DFT results

Li2NbBiO6 [R-3, No. 148], (11-20) slab, 10.4 Å film; DFT-PBEsol; E_vac − E_VBM: 7.2 eV
TiGeO4 [Cmmm, No. 65], (010) slab, 12.9 Å film; DFT-PBEsol; E_vac − E_VBM: 7.8 eV
SrCuO2 [Cmcm], P substituting for O (3-fold site), 6.25% P; DFT-PBE; lattice parameter a: 3.706 Å; unit-cell edge length b: 16.45 Å; length of lattice vector c: 3.984 Å; mean dopant–neighbour distance over the 3 closest atoms: 2.214 Å; volume change per atom: 2.222 %
CoNiSi2 [Pmn21, No. 31], Zn replacing Ni, 25% Zn; DFT-PBEsol; lattice parameter a: 3.325 Å; unit-cell edge length b: 5.106 Å; length of lattice vector c: 5.612 Å; mean dopant–neighbour distance over the 10 closest atoms: 2.518 Å; volume change per atom: 2.758 %